formula, symmetry, case, theory, remark, result
dolomite-type BaB₂SnO₆, -, -, GGA-PBEsol, -, formation energy per atom -2.5 eV per atom
Ti2HfCN2, I4/mmm, -, AM05, -, density of electronic states g(E) within roughly 0.2 eV on either side of the Fermi level 0.361 states/eV per atom
MoNbN₂, No. 164, uniaxially strained by -1.5% along [0001], r²SCAN, -, density of electronic states g(E) within roughly 0.2 eV on either side of the Fermi level 0.385 states/eV per atom; average Fermi velocity 6.161 10⁵ m/s; E(ε) − E(0) 5.329 meV/atom; uniaxial stress σ (positive in tension) -10.62 GPa
γ-TiH, P42/mmc, +3% biaxial strain in the (001) plane, GGA-PBEsol, -, density of electronic states g(E) within roughly 0.2 eV on either side of the Fermi level 0.613 states/eV per atom; average Fermi velocity 2.523 10⁵ m/s; E(ε) − E(0) 10.08 meV/atom; mean in-plane stress (negative in compression) 5.127 GPa
ordered Zr₀.₂₅Ti₀.₇₅O₂, No. 8, biaxially strained by -1% in the (100) plane, GGA-PBE, -, E(ε) − E(0) 2.308 meV/atom; mean in-plane stress (negative in compression) -2.641 GPa
CdGaInO₄, No. 160, -, PET-OMat-S+D3(BJ) (machine-learned potential), -, cell volume per atom 13 Å³ per atom
ordered Ga₁.₅Al₀.₅BN₃, No. 8, 5 GPa, LDA, -, cell volume per atom 9 Å³ per atom
Ga₂InN₃, No. 8, -, PBE+D3, doubtful, directionally averaged hole effective mass (harmonic mean) 0.257 m_e